[GGA-PBEsol] rock-salt InN (Fm-3m), shear strain of +6.75% between the [110] and [001] directions: density of states within about 0.2 eV of the Fermi level = 0.024 states/eV per atom, energy relative to the unstrained cell = 22.19 meV/atom, shear stress = 8.424 GPa
[r²SCAN] tetragonal CaMgPd2Zn intermetallic (I-4m2): density of states within about 0.2 eV of the Fermi level = 0.340 states/eV per atom, Drude plasma energy (mean over directions) = 5.327 eV, Drude plasma energy (in the basal plane) = 5.267 eV, Drude plasma energy (along c) = 5.447 eV, resistivity times mean free path, ρλ (mean over directions) = 14.90 10⁻¹⁶ Ω m², resistivity times mean free path, ρλ (in the basal plane) = 15.46 10⁻¹⁶ Ω m²
[AM05] cubic HfNb intermetallic (Fd-3m): density of states within about 0.2 eV of the Fermi level = 1.609 states/eV per atom, mean Fermi velocity = 4.304 10⁵ m/s
[rSCAN] tetragonal barium tantalum tin oxide Ba2TaSnO6 (P4/mmm), pressurized to 16 GPa: density of states within about 0.2 eV of the Fermi level = 0.305 states/eV per atom
[GGA-PBEsol] CoBi (P63/mmc), on the lattice of CoSb: density of states within about 0.2 eV of the Fermi level = 0.633 states/eV per atom, mean Fermi velocity = 5.206 10⁵ m/s, largest spin moment on one atom = 0.000 μB
[GGA-PBEsol] tetragonal barium gold nickel arsenide BaAuNiAs2 (I-4m2): density of states within about 0.2 eV of the Fermi level = 0.574 states/eV per atom
[optB88-vdW] HfZrRe4 (F-43m): density of states within about 0.2 eV of the Fermi level = 1.106 states/eV per atom
[WC] Y2GeS (R-3m): density of states within about 0.2 eV of the Fermi level = 0.303 states/eV per atom, mean Fermi velocity = 4.469 10⁵ m/s
[r²SCAN] trigonal titanium niobium aluminum nitride Ti3NbAl2N2 (P3m1): density of states within about 0.2 eV of the Fermi level = 0.443 states/eV per atom
[r²SCAN] Mo5W (P4/mmm) (remark: doubtful): density of states within about 0.2 eV of the Fermi level = 0.490 states/eV per atom
[GGA-PBEsol] rhombohedral BaAgZn2 intermetallic (R3m): density of states within about 0.2 eV of the Fermi level = 0.583 states/eV per atom, mean Fermi velocity = 5.396 10⁵ m/s, shear modulus (Hill average) = 15.34 GPa, Young's modulus (Hill average) = 41.08 GPa, elastic constant C11 = 88.35 GPa, elastic constant C12 = 35.00 GPa
[WC] cubic copper telluride Cu7Te (Fm-3m): density of states within about 0.2 eV of the Fermi level = 0.394 states/eV per atom